At the r2SCAN meta-GGA level, Ba substituting for Sr in SrMgNiGa (R3m) (1 in 8) shows a lattice constant a of 4.282 Å, a lattice constant c of 17.81 Å, a mean distance from the doped site to its 11 nearest neighbours of 3.509 Å and a change in volume per atom of 1.261 %. According to r2SCAN meta-GGA, intermetallic Nb5Ru3 (P4/mmm) has a lattice constant a of 3.182 Å and a lattice constant c of 12.92 Å. At the r2SCAN meta-GGA level, manganese incorporated on the chromium sublattice (Mn_Cr) in a sheet of CrI3 (chromium(III) iodide) (1 in 8) shows a lattice constant a of 6.989 Å, a height between the outermost atoms of 3.189 Å, a mean distance from the doped site to its 6 nearest neighbours of 2.799 Å and a change in area per atom of 0.396 %. According to HSE06 hybrid DFT, silicon incorporated on the tin sublattice (Si_Sn) in MgSnF6 (magnesium hexafluorostannate) (R-3) (1 in 4) has a lattice constant a of 5.349 Å, a lattice constant c of 13.41 Å, a mean distance from the doped site to its 6 nearest neighbours of 1.705 Å and a change in volume per atom of -5.013 %. At the r2SCAN meta-GGA level, gallium incorporated on the aluminum sublattice (Ga_Al) in zirconium aluminum silicide (Zr2AlSi2) (P-1) (1 in 6) shows a lattice constant a of 5.237 Å, a lattice constant b of 5.325 Å, a lattice constant c of 7.251 Å, a mean distance from the doped site to its 4 nearest neighbours of 2.564 Å and a change in volume per atom of -0.036 %. According to rVV10, phosphorus incorporated on the carbon sublattice (P_C) (site 2 of 2) in C3N (Cmmm) (1 in 24) has a lattice constant a of 4.361 Å, a lattice constant b of 7.544 Å, a mean distance from the doped site to its 3 nearest neighbours of 1.650 Å and a change in volume per atom of 3.158 %. As measured, CdS (wurtzite, zincblende) has a density of 4.82 g/cm³ (300 K). At the HSE06 hybrid DFT level, CdS (cadmium(II) sulfide) (P4_2/mnm) shows a lattice constant a of 7.154 Å, a lattice constant c of 4.187 Å, a density of 4.478 g/cm³, a mean distance to the nearest neighbour of 2.520 Å and a shortest distance between two atoms of 2.520 Å. According to r2SCAN meta-GGA, LiH2OCl (Pmma) has a lattice constant a of 5.812 Å, a lattice constant b of 3.816 Å and a lattice constant c of 5.036 Å. Measurements on ScTaN2 (P63/mmc) find a = 3.053, c = 10.569 Å (ScMN2-type (inverse MAX phase), powder X-ray diffraction). According to DFT (PBEsol), ScTaN2 (P63/mmc) has a lattice constant a of 3.048 Å and a lattice constant c of 10.52 Å. According to r2SCAN meta-GGA, titanium incorporated on the silicon sublattice (Ti_Si) in Mn5Si3-type Y5Si3 (1 in 12) has a lattice constant a of 8.497 Å, a lattice constant c of 6.377 Å, a mean distance from the doped site to its 11 nearest neighbours of 3.207 Å and a change in volume per atom of 1.025 %. According to r2SCAN meta-GGA, germanium incorporated on the aluminum sublattice (Ge_Al) (site 3 of 3) in gallium aluminum phosphide (GaAl5P6) (P-4m2) (1 in 20) has a lattice constant a of 3.880 Å, a lattice constant c of 16.34 Å, a mean distance from the doped site to its 4 nearest neighbours of 2.395 Å and a change in volume per atom of -0.055 %. According to r2SCAN meta-GGA, magnesium vanadium gallium oxide (MgVGaO4) (Imma) (remark: doubtful: the cell's symmetry or starting geometry may have kept it from a lower structure) has a lattice constant a of 5.808 Å, a lattice constant b of 5.872 Å and a lattice constant c of 8.397 Å. At the r2SCAN meta-GGA level, Nb4InC2Bi (P-6m2) shows a lattice constant a of 3.292 Å, a lattice constant c of 13.91 Å, a density of 9.154 g/cm³, a mean distance to the nearest neighbour of 2.412 Å and a shortest distance between two atoms of 2.207 Å. According to r2SCAN meta-GGA, manganese incorporated on the iron sublattice (Mn_Fe) in intermetallic FeCoPdNi (P4mm) (1 in 8) has a lattice constant a of 2.606 Å, a lattice constant c of 7.245 Å, a mean distance from the doped site to its 12 nearest neighbours of 2.631 Å and a change in volume per atom of 0.969 %. At the r2SCAN meta-GGA level, strontium lead oxide (Sr4PbO5) (I4) shows a lattice constant a of 8.150 Å and a lattice constant c of 5.218 Å. According to r2SCAN meta-GGA, phosphorus incorporated on the carbon sublattice (P_C) (site 1 of 2) in niobium gallium carbide (Nb4GaC3) (P6_3/mmc) (16.7% P) has a lattice constant a of 3.197 Å, a lattice constant c of 24.46 Å, a mean distance from the doped site to its 6 nearest neighbours of 2.585 Å and a change in volume per atom of 5.037 %. According to r2SCAN meta-GGA, bromine incorporated on the tellurium sublattice (Br_Te) (site 3 of 3) in Ag3PTe4 (Pmn2_1) (12.5% Br) has a lattice constant a of 8.719 Å, a lattice constant b of 7.787 Å, a lattice constant c of 7.249 Å, a mean distance from the doped site to its 4 nearest neighbours of 2.878 Å and a change in volume per atom of 0.775 %. At the HSE06 hybrid DFT level, iodine incorporated on the bromine sublattice (I_Br) in a sheet of NbS2Br2 (1 in 12) shows a lattice constant a of 6.706 Å, a lattice constant b of 11.37 Å, a height between the outermost atoms of 4.072 Å, a mean distance from the doped site to its 2 nearest neighbours of 2.942 Å and a change in area per atom of 0.908 %. At the DFT (PBEsol) level, Sn2Zn2PSb3 (C2) shows a lattice constant a of 13.65 Å, a lattice constant b of 6.124 Å, a lattice constant c of 6.101 Å, a density of 5.548 g/cm³, a mean distance to the nearest neighbour of 2.509 Å and a β of the conventional cell of 116.2 °. At the r2SCAN+rVV10 level, iodine incorporated on the sulfur sublattice (I_S) (site 1 of 4) in 6R-tantalum(IV) sulfide (25% I) shows a lattice constant a of 3.411 Å, a lattice constant c of 37.35 Å, a mean distance from the doped site to its 3 nearest neighbours of 2.852 Å and a change in volume per atom of 7.967 %. At the r2SCAN+D3(BJ) level, Ga3InSe2S2 (P-3m1) shows a lattice constant a of 3.725 Å and a lattice constant c of 32.16 Å. According to r2SCAN meta-GGA, Sn substituting for Ge in BaInGa2Ge (C2) (1 in 5) has a lattice constant a of 6.848 Å, a lattice constant b of 10.67 Å, a lattice constant c of 4.804 Å, a mean distance from the doped site to its 5 nearest neighbours of 2.877 Å and a change in volume per atom of 1.849 %. According to r2SCAN meta-GGA, Pb substituting for As (site 1 of 2) in SrLaAs2O8 (I-4) (1 in 4) has a lattice constant a of 5.325 Å, a lattice constant c of 12.00 Å, a mean distance from the doped site to its 4 nearest neighbours of 2.056 Å and a change in volume per atom of 4.280 %. At the r2SCAN meta-GGA level, Te substituting for S (site 4 of 4) in AgS2 (Cc) (1 in 24) shows a lattice constant a of 6.409 Å, a lattice constant b of 11.20 Å, a lattice constant c of 7.889 Å, a mean distance from the doped site to its nearest neighbour of 2.493 Å and a change in volume per atom of 1.731 %.